TiCuAl (Amm2) (NM calculation) was studied in r2SCAN, where its theoretical density equals 5.32 g/cm3, its atomization energy per atom equals 4.35 eV atom⁻¹ and its DOS(E_F) equals 1.305 per eV per atom.
Within r2SCAN, BaZnO2 (P3_121) is found to have a magnetic moment per atom of 0.00 μB/atom.
Within r2SCAN+U, U3O8 (C2/m) is found to have a formation energy of -3.28 eV atom⁻¹. When U3O8 (alpha) is measured, the formation enthalpy is -3574.8 kJ/mol (298 K).
BiCuW2O8 (P-1) was studied in DD-r2SCANH with spin-orbit coupling, where its E_g^dir − E_g (DD-r2SCANH) equals 0.00 eV.
LaCoO3 (C2/c) was studied in r2SCAN+U, where its magnetic moment per atom equals 0.00 μB/atom. In experiments on LaCoO3 (phase not stated), the saturation moment per atom is 0.14 μB (epitaxial film under tensile strain).
Within r2SCAN+U+rVV10, Tl3CrBrCl4 (I4/mcm) is found to have a volume per atom of 28.4 Å³ per atom.
MnTiO2F2 (I4_1md) was studied in r2SCAN+U, where its max. atomic moment equals 4.17 μB, its magnetisation μ_0M equals 0.00 T and its lowest energy among non-FM spin configurations, referenced to FM equals -3 meV per magnetic atom.
Within r2SCAN, CrMnFe4As2 (P2_1/m) is found to have a magnetic moment per atom of 0.00 μB/atom.